Computed values

NiCp2 adsorbed on bare Si(100), with buckled dimers (p(2×2)) (coverage 0.85 per nm², intact) was studied in r2SCAN+rVV10 (remark: partly dissociated, with a bond stretched by over 18%), where its shortest bond from adsorbate Ni to surface Si equals 2.27 Å, its shortest bond from adsorbate C to surface Si equals 1.94 Å, its largest change in Ni-C bond length on adsorption equals 1.295 Å, its largest change in C-C bond length on adsorption equals 0.092 Å and its largest change in C-H bond length on adsorption equals 0.015 Å.
the electron-induced dipolar dissociation of gaseous SiH(NH2)2 into H⁻ and Si(NH2)2⁺ was studied in CCSD(T)//ωB97X-D3(BJ) (remark: not checked against measurements), where its thermochemical threshold energy at 0 K equals 9.24 eV.